DFT results

When Co2Ni5Rh [Pbam] is calculated with DFT-r2SCAN, the states at the Fermi level per eV per atom of its element (Co 3d) is 0.90, the states at the Fermi level per eV per atom of its element (Ni 3d) is 0.66 and the states at the Fermi level per eV per atom of its element (Rh 4d) is 0.43.